Q: What does HISS give for V_O with added S near the a-SiO$_{2}$/a-InGaZnO$_{4}$ interface (0.8 Å into the amorphous InGaZnO4 from interface 1) (remark: one site in one model; a lower structure may be missing; the passivant doesn't stay bonded at the defect; includes a wider rearrangement of the stack; an unsure charge correction; its depth differs with its charge; not checked against measurements)?
A: The E$_{bind}$ of S (isolated-atom reference, positive = stable against loss of the atom), E$_{F}$ at the amorphous InGaZnO$_{4}$ VBM is 13.73 eV and the S binding energy with E$_{F}$ at midgap of a-InGaZnO$_{4}$ (free-atom reference, positive = bound) is 6.62 eV.